Computed values

tetragonal erbium vanadate (No. 141) by vdW-DF2 -> lattice parameter a 7.212 angstrom, cell length c 6.407 angstrom; vs measured: a = 7.1, c = 6.279 Å (zircon)